Calculated properties

Within DFT-PBEsol, trigonal GaAlN₂ in P3m1 (-2% biaxial strain parallel to (0001)) is found to have a perpendicular strain ε⊥ along the (0001) normal of 1.008 %.